Calculated properties

Task: estimate the HSE06 result for cubic double perovskite lead magnesium tungstate.
Answer: calculated band gap 3.52 eV

Task: estimate the HSE06 result for CuSi2P3 (space group Cc, #9).
Answer: calculated band gap 0.98 eV